## hydroxylated (-111) surface of monoclinic HfO2 with 2.3 terminal and 2.3 bridging OH groups per nm², Hf atom (in C7H12HfNO; bonded to O, N and 5 C, and to 2 O of the surface) of the adsorbed product of the step O-Hf(C5H5)(NMe2)2* + H2O → O-Hf(C5H5)(NMe2)(OH)* + HNMe2 (earlier: HfCp(NMe2)3 binds at O-H and loses NMe2 as HNMe2), adsorption density 0.76 nm⁻²
HSE06 ΔSCF on r²SCAN+rVV10 geometries results
remark: not checked against measurements; the product may have lower forms; less sure for a transition metal in a compound
binding-energy shift of the Hf 4f7/2 photoemission line relative to the Hf site bonded to 3 N and 5 C in the gas-phase HfCp(NMe2)3 precursor: 0.77 eV